Q: What does PBEsol give for substitutional Mo at the Σ5(310)[001] symmetric tilt grain boundary in fcc Cu (one Mo per 0.20 nm² of grain boundary, 0 K tensile test along the boundary normal without Poisson contraction, 40-site bicrystal, smallest width 3.6 Å, boundary separation 12 Å, strain referenced to the pristine bicrystal length, tensile positive)?
A: The normal stress at 0% strain is 0.0 GPa, the normal stress at 3% strain is 5.7 GPa, the normal stress at 6% strain is 10.5 GPa, the normal stress at 9% strain is 14.4 GPa, the normal stress at 12% strain is 17.6 GPa and the normal stress at 15% strain is 20.0 GPa.